Calculated properties

LaPt3Sn (space group P4mm)
functional: DFT-r2SCAN
energy width ΔE of the hyperbolic window: 0.00 eV
average interband dielectric loss factor ε″ over the 800–2500 nm band: 27